First-principles data

HSE06 (partly with r²SCAN force constants) + T-matrix and Boltzmann transport gives carbon-site beryllium in 4H-SiC in No. 186 (1×10²⁰ cm⁻³ defects of charge -2 on quasi-cubic C sites of the 4H lattice, ignoring scattering by free carriers) (remark: the same calculation in r2SCAN missed its lab check on dopants that give free carriers; the change in the bonds probably reaches beyond the atoms calculated) a mode-averaged phonon scattering rate at 2 THz due solely to defect-induced mass disorder of 0.00079 ns⁻¹, a mode-averaged phonon scattering rate at 3 THz due solely to defect-induced mass disorder of 0.0040 ns⁻¹, a mode-averaged phonon scattering rate at 4 THz due solely to defect-induced mass disorder of 0.013 ns⁻¹, a mode-averaged phonon scattering rate at 6 THz due solely to defect-induced mass disorder of 0.071 ns⁻¹, a mode-averaged phonon scattering rate at 8 THz due solely to defect-induced mass disorder of 0.28 ns⁻¹ and a mode-averaged phonon scattering rate at 12 THz due solely to defect-induced mass disorder of 0.51 ns⁻¹.